Q: What does RPBE on rescaled PBEsol geometries give for a (0001)-oriented surface of Co in P6_3/mmc (assuming the surface does not reconstruct) (remark: not checked against measurements)?
A: The surface energy γ is 1.86 J/m².
In experiments on Co (phase not stated), the mean surface energy is 2.282 J/m² (high temperature, printed temperature unit doubtful).

Q: What does transition-state theory on RPBE with r²SCAN+rVV10's prefactor give for an isolated Bi adatom at the A-type step (square microfacet) of Al(111) (remark: the same calculation in r2SCAN+rVV10 missed its lab check on barriers)?
A: The rate constant k(25 °C) per path for descent of the step by hopping is 450000 s⁻¹, the rate constant k(100 °C) per path for descent of the step by hopping is 9.2e+06 s⁻¹, the rate constant k(250 °C) per path for descent of the step by hopping is 2.8e+08 s⁻¹ and the rate constant k(400 °C) per path for descent of the step by hopping is 1.9e+09 s⁻¹.

Task: estimate the r²SCAN+rVV10 result for antipolar orthorhombic (Pbca) Hf0.5Zr0.5O2 with Mg on 6.25% of the cation sites and compensating vacancies on 3.12% of the O sites (clamped to the polar phase's (001) plane at -2% biaxial strain, in its own lowest orientation, one quasi-random Hf15Zr15Mg2O62 cell).
Answer: volume per cation 33.01 Å³ and average in-plane stress (positive = tensile, negative = compressive) -1.6 GPa

Task: estimate the HSE result for the Pd_i defect in ordered In0.25Al0.75As in P-43m (chemically ordered alloy) (remark: a lower state may be missing; less sure for a partly filled d or f shell; a charge may not be stable; this method missed its lab check).
Answer: E(+1/0) - E_VBM 0.08 eV and E_CBM - E(+1/0) 2.07 eV

Task: estimate the optB86b-vdW on r²SCAN geometries result for the Be_Si defect in NiSi in Pnma (remark: not checked against measurements).
Answer: solution energy of Be relative to bulk Be and bulk Si 0.40 eV

Task: estimate the RPBE//r²SCAN+rVV10 result for the reaction Hf(HCOO)2* + F* + HCOOH(g) → Hf(HCOO)3* + HF(g) at a top Hf atom (originally bonded to 6 F) on amorphous HfOF2 model (A = 1.39 nm² per surface cell) (remark: not checked against measurements; a state may be metastable; one site of one small amorphous model).
Answer: ΔE of ligand uptake 0.49 eV

Task: estimate the r²SCAN result for IrAl3 in P63/mmc (Na3As-type structure, in shear on (11-20) along [1-100], other stresses relaxed).
Answer: shear force per unit deformed area at 18.7% shear strain 8.65 GPa, shear force per unit deformed area at 19.2% shear strain 8.68 GPa, shear force per unit deformed area at 19.7% shear strain 8.40 GPa, shear force per unit deformed area at 20.1% shear strain 4.48 GPa and shear force per unit deformed area at 21% shear strain 3.35 GPa

Task: estimate the HSE06 on r²SCAN geometries result for a Zn atom (bonded to 4 O; 3.91 Å from the defect) at an O vacancy (charge +2; the missing O was bonded to 1 In and 3 Zn; nearest metals Zn at 2.5 Å, In at 2.8 Å, Zn at 2.9 Å, Zn at 3.0 Å and Zn at 3.1 Å) in amorphous In-Zn-O with In:Zn = 1:2 (remark: such values missed their lab check; a learned potential made the glass).
Answer: ⁶⁷Zn quadrupolar coupling constant C_Q 26.2 MHz

Q: What does r²SCAN give for N on O's site next to interstitial H in Cu2O in Pn-3m (charge 0, Cs symmetry, local vibrational mode: the 5th highest of 5, in a phonon gap) (remark: the structure may be metastable in r2SCAN)?
A: The proportion of the vibrational mode's kinetic energy localised on the nitrogen of the defect is 0.66, the mode KE fraction on one Cu (1.86 Å from defect N) is 0.10, the fractional contribution to the mode kinetic energy from an O atom in the neighbourhood of the defect is 0.07, the proportion of the vibrational mode's kinetic energy localised on the hydrogen of the defect is 0.06 and the angular deviation from ⟨100⟩ of the motion of the nitrogen atom in the defect is 25 °.

Q: What does LC-ωPBE-D3(BJ)/SMD//B3LYP-D4 give for the aqueous cleavage of the Si-O bond of Si(OSiH3)2(O⁻)-OSiH3 (a cluster model of SiO2 in an alkali) by HF (associative attack at 1 molar etchant, with 3 more water molecules included explicitly) (remark: this method missed its lab check)?
A: The G(reactant complex) − G(separated reactants) at 25 °C is -34.8 kJ mol⁻¹, the Gibbs free energy of the first transition state (Si-F bond formation) relative to the separated reactants at 25 °C is -8.3 kJ mol⁻¹, the Gibbs energy of the addition intermediate at 25 °C measured from the isolated reactants is -26.9 kJ mol⁻¹, the Gibbs free energy change ΔG on going from the separated reactants to the second TS (Si–O scission) at 25 °C is 22.3 kJ mol⁻¹ and the relative free energy of the product complex (PC) at 25 °C, with the sum of the isolated reactants set to zero is -23.2 kJ mol⁻¹.

Q: What does r²SCAN give for an In atom (with a share of the trapped electrons; neighbours O at 2.09, 2.17, 2.17 and 2.17 Å; nearest metal In at 2.87 Å; 2.67 Å from the defect) at interstitial H (charge -1; as a hydroxyl; nearest metals Zn at 2.5 Å, Zn at 2.6 Å, In at 2.7 Å, In at 2.7 Å and In at 2.8 Å) in amorphous In-Zn-O with In:Zn = 5:1 (remark: a learned potential made the glass; it may ionize in a larger cell; metals trap two of the electrons, and in HSE06 such forms are almost never as stable as charge +1)?
A: The excess s-electron population in the atomic sphere over that of the same atom in the absence of the defect is 0.08.

Q: What does r²SCAN give for a nearest-neighbor Y_La–Y_La pair in A-La2O3 (in the q = 0 charge state) (remark: such values missed their lab check)?
A: The initial-state O 1s core-level binding-energy shift relative to the perfect crystal, averaged over 2 atoms 1.4 Å from the defect center is -0.11 eV, the initial-state O 1s core-level binding-energy shift relative to the perfect crystal, averaged over 4 atoms 3.0 Å from the defect center is -0.03 eV, the initial-state O 1s core-level binding-energy shift relative to the perfect crystal, averaged over 4 atoms 3.5 Å from the defect center is -0.02 eV, the O 1s binding energy shift relative to defect-free bulk in the initial-state approximation (single atom 4.5 Å from the defect centre) is -0.04 eV and the O 1s binding energy shift relative to defect-free bulk in the initial-state approximation (single atom 4.6 Å from the defect centre) is -0.04 eV.